Calculated properties

| Formula | Symmetry | Method | Remark | Result |
|---|---|---|---|---|
| cubic Sm3Au3Bi4 | I-43d | DFT-r2SCAN | 4f moments left out | magnetic moment 0.00 μB/atom |
| hexagonal LuRh3B2 | P6/mmm | DFT-r2SCAN | - | volume 12.9 Å³/atom |
| HfTaB2 | Amm2 | DFT-r2SCAN | - | magnetic moment 0.00 μB/atom |
| orthorhombic KSi2N3 | Cmc21 | DFT-r2SCAN | - | density 3.40 g/cm³; energy above competing phases 21 meV/atom; cohesive energy 5.21 eV/atom |